Computed values

Q: What does r2SCAN+U give for Na<sub>2</sub>CuPt<sub>2</sub>O<sub>6</sub> in C2/m?
A: The quadrupole coupling size (Cu) is 115 MHz and the highest NQR line (Cu) is 57.7 MHz.

Q: What does r2SCAN+rVV10 give for C<sub>16</sub>H<sub>14</sub>Cl<sub>2</sub>N<sub>2</sub>O<sub>2</sub> in P2<sub>1</sub>/c?
A: The quadrupole coupling size (N) is 3.73 MHz, the highest NQR line (N) is 3.15 MHz, the field gradient Vzz (Cl) is 35.2 ×10²¹ V/m², the field gradient's asymmetry (Cl) is 0.11, the quadrupole coupling size (Cl) is 69.6 MHz and the highest NQR line (Cl) is 34.9 MHz.

Task: estimate the r2SCAN+rVV10 result for BeHI in Cmc2<sub>1</sub>.
Answer: quadrupole coupling size (H) 0.107 MHz, highest NQR line (H) 0.088 MHz, field gradient Vzz (I) -35.6 ×10²¹ V/m², field gradient's asymmetry (I) 0.74, quadrupole coupling size (I) 592 MHz and highest NQR line (I) 163 MHz

Task: estimate the DFT-r2SCAN result for Sr<sub>2</sub>Pd<sub>4</sub>InSi<sub>3</sub> in P-4m2.
Answer: quadrupole coupling size (In) 106 MHz and highest NQR line (In) 17.6 MHz

Q: What does r2SCAN+U give for Mn<sub>2</sub>CrO<sub>6</sub> in P-31m?
A: The quadrupole coupling size (Cr) is 8.30 MHz, the highest NQR line (Cr) is 4.15 MHz, the field gradient Vzz (O) is -6.93 ×10²¹ V/m², the field gradient's asymmetry (O) is 0.30, the quadrupole coupling size (O) is 4.29 MHz and the highest NQR line (O) is 1.27 MHz.

Task: estimate the DFT-r2SCAN result for BaPd3In in Imma.
Answer: quadrupole coupling size (In) 432 MHz and highest NQR line (In) 71.9 MHz

Task: estimate the r2SCAN+U result for MnAl<sub>2</sub>Sb<sub>2</sub>(PO<sub>4</sub>)<sub>6</sub> in R-3.
Answer: quadrupole coupling size (Al) 0.265 MHz, highest NQR line (Al) 0.079 MHz, field gradient Vzz (Sb) 1.90 ×10²¹ V/m², field gradient's asymmetry (Sb) 0.00, quadrupole coupling size (Sb) 25.0 MHz and highest NQR line (Sb) 7.50 MHz

Task: estimate the DFT-r2SCAN result for Ce<sub>2</sub>CdN<sub>2</sub>Se<sub>2</sub> in P4<sub>2</sub>/nmc.
Answer: quadrupole coupling size (N) 0.211 MHz, highest NQR line (N) 0.168 MHz, field gradient Vzz (Se) -13.6 ×10²¹ V/m² and field gradient's asymmetry (Se) 0.12

Q: What does DFT-r2SCAN give for Sc3IrZn3Ge2 in P-62m?
A: The quadrupole coupling size (Zn) is 11.2 MHz, the highest NQR line (Zn) is 3.08 MHz, the field gradient Vzz (Ge) is -6.85 ×10²¹ V/m², the field gradient's asymmetry (Ge) is 0.00, the quadrupole coupling size (Ge) is 32.5 MHz and the highest NQR line (Ge) is 5.41 MHz.

Q: What does DFT-r2SCAN give for BaPdInSi<sub>2</sub> in I4mm?
A: The quadrupole coupling size (In) is 139 MHz, the highest NQR line (In) is 23.1 MHz, the field gradient Vzz (Si) is 4.53 ×10²¹ V/m² and the field gradient's asymmetry (Si) is 0.59.

Q: What does DFT-r2SCAN give for TiTaSi<sub>2</sub>Sb<sub>2</sub> in P4mm?
A: The quadrupole coupling size (Ta) is 1071 MHz, the highest NQR line (Ta) is 230 MHz, the field gradient Vzz (Si) is -4.76 ×10²¹ V/m² and the field gradient's asymmetry (Si) is 0.04.

Q: What does DFT-r2SCAN give for Sc<sub>2</sub>ZnSn in P4/mmm?
A: The quadrupole coupling size (Zn) is 16.8 MHz, the highest NQR line (Zn) is 5.04 MHz, the field gradient Vzz (Sn) is -13.4 ×10²¹ V/m² and the field gradient's asymmetry (Sn) is 0.00.

Task: estimate the DFT-r2SCAN result for Mn2ZnGe in P4/mmm.
Answer: quadrupole coupling size (Zn) 13.6 MHz, highest NQR line (Zn) 4.08 MHz, field gradient Vzz (Ge) -2.59 ×10²¹ V/m², field gradient's asymmetry (Ge) 0.00, quadrupole coupling size (Ge) 12.3 MHz and highest NQR line (Ge) 2.04 MHz

Q: What does r2SCAN+U give for Ba<sub>3</sub>Mn<sub>2</sub>ZrO<sub>9</sub> in P6<sub>3</sub>/mmc?
A: The quadrupole coupling size (Zr) is 7.40 MHz and the highest NQR line (Zr) is 2.22 MHz.

Q: What does DFT-r2SCAN give for La4NS3Cl3 in P63mc?
A: The quadrupole coupling size (S) is 2.07 MHz, the highest NQR line (S) is 1.13 MHz, the field gradient Vzz (Cl) is -1.55 ×10²¹ V/m², the field gradient's asymmetry (Cl) is 0.16, the quadrupole coupling size (Cl) is 3.05 MHz and the highest NQR line (Cl) is 1.53 MHz.

Task: estimate the DFT-r2SCAN result for Mn<sub>2</sub>Pd<sub>2</sub>Au in C2/m.
Answer: quadrupole coupling size (Pd) 28.2 MHz and highest NQR line (Pd) 8.25 MHz

Q: What does r2SCAN+rVV10 give for C<sub>20</sub>H<sub>14</sub>OS in P2<sub>1</sub>/m?
A: The quadrupole coupling size (S) is 30.3 MHz and the highest NQR line (S) is 17.0 MHz.

Q: What does r2SCAN+rVV10 give for BaSrCu<sub>3</sub> in P3m1?
A: The quadrupole coupling size (Sr) is 22.5 MHz and the highest NQR line (Sr) is 3.75 MHz.

Task: estimate the r2SCAN+U+rVV10 result for orthorhombic ordered TiI0.5Cl2.5 in Amm2.
Answer: quadrupole coupling size (I) 420 MHz and highest NQR line (I) 115 MHz

Task: estimate the DFT-r2SCAN result for CsPdRu<sub>2</sub>O<sub>8</sub> in C2/m.
Answer: quadrupole coupling size (Ru) 63.0 MHz and highest NQR line (Ru) 17.7 MHz

Task: estimate the DFT-r2SCAN result for Na2NbF6 in P42/mnm.
Answer: quadrupole coupling size (Nb) 92.9 MHz and highest NQR line (Nb) 15.2 MHz

Q: What does r2SCAN+rVV10 give for K<sub>4</sub>EuGe<sub>2</sub>Se<sub>6</sub> in C2?
A: The quadrupole coupling size (Ge) is 26.3 MHz and the highest NQR line (Ge) is 4.37 MHz.

Task: estimate the DFT-r2SCAN result for Mg2Ir5ZnP2 in P4/mbm.
Answer: quadrupole coupling size (Zn) 1.53 MHz, highest NQR line (Zn) 0.458 MHz, field gradient Vzz (P) -2.42 ×10²¹ V/m² and field gradient's asymmetry (P) 0.64

Q: What does r2SCAN+rVV10 give for KNaNbCl6 in P-31c?
A: The quadrupole coupling size (Na) is 0.678 MHz, the highest NQR line (Na) is 0.342 MHz, the field gradient Vzz (Nb) is 14.2 ×10²¹ V/m², the field gradient's asymmetry (Nb) is 0.04, the quadrupole coupling size (Nb) is 110 MHz and the highest NQR line (Nb) is 18.4 MHz.

Task: estimate the DFT-r2SCAN result for LiSr<sub>2</sub>TcO<sub>6</sub> in P2<sub>1</sub>/c.
Answer: quadrupole coupling size (Sr) 19.9 MHz, highest NQR line (Sr) 3.21 MHz, field gradient Vzz (Tc) 0.55 ×10²¹ V/m², field gradient's asymmetry (Tc) 0.60, quadrupole coupling size (Tc) 1.71 MHz and highest NQR line (Tc) 0.277 MHz

Task: estimate the r2SCAN+rVV10 result for La<sub>4</sub>Sb<sub>2</sub>Te in I-42d.
Answer: quadrupole coupling size (Sb) 72.8 MHz, highest NQR line (Sb) 21.4 MHz, field gradient Vzz (Te) 8.11 ×10²¹ V/m² and field gradient's asymmetry (Te) 0.00

Task: estimate the DFT-r2SCAN result for Nb3Mo2Pd in P4/mmm.
Answer: quadrupole coupling size (Pd) 84.2 MHz and highest NQR line (Pd) 25.3 MHz

Q: What does DFT-r2SCAN give for MgIn2TiO6 in R3?
A: The quadrupole coupling size (Ti) is 9.45 MHz and the highest NQR line (Ti) is 2.02 MHz.

Q: What does r2SCAN+U+rVV10 give for MnAl<sub>2</sub>I<sub>6</sub>Cl<sub>2</sub> in C2/m?
A: The quadrupole coupling size (Al) is 3.59 MHz, the highest NQR line (Al) is 1.01 MHz, the field gradient Vzz (Cl) is 13.2 ×10²¹ V/m², the field gradient's asymmetry (Cl) is 0.31, the quadrupole coupling size (Cl) is 26.2 MHz and the highest NQR line (Cl) is 13.3 MHz.

Task: estimate the DFT-r2SCAN result for NaGd(SO<sub>4</sub>)<sub>2</sub> in P2<sub>1</sub>/m.
Answer: quadrupole coupling size (Gd) 314 MHz and highest NQR line (Gd) 166 MHz

Task: estimate the DFT-r2SCAN result for BaLaPt<sub>2</sub> in P4/mmm.
Answer: quadrupole coupling size (La) 30.6 MHz and highest NQR line (La) 6.55 MHz

Q: What does DFT-r2SCAN give for Co2Ga2Sn in P-3m1?
A: The quadrupole coupling size (Ga) is 38.3 MHz, the highest NQR line (Ga) is 19.1 MHz, the field gradient Vzz (Sn) is 26.6 ×10²¹ V/m² and the field gradient's asymmetry (Sn) is 0.03.